Computed values

When Hf3Zr4N7 (space group P-1) is calculated with r²SCAN, the density of states N(E) averaged over approximately EF ± 0.4 eV is 0.311 states/eV per atom.

When the (100) surface plane of orthorhombic Ge2NiPt (space group Pmn2_1, no. 31) (3.6 Å film) is calculated with vdW-DF-cx, the density of states N(E) averaged over approximately EF ± 0.4 eV is 0.476 states/eV per atom.

We ran GGA-PBEsol on Au (space group Fm-3m) (remark: doubtful: the k-mesh, or the interpolation on it, may be too coarse) and found that its density of states N(E) averaged over approximately EF ± 0.4 eV is 0.347 states/eV per atom.

We ran r²SCAN on trigonal C5Si3V2 (space group P3m1, no. 156) and found that its density of states N(E) averaged over approximately EF ± 0.4 eV is 0.339 states/eV per atom, its spin polarization near EF is 17.08 % and its maximum site-projected spin moment is 0.196 μ_B.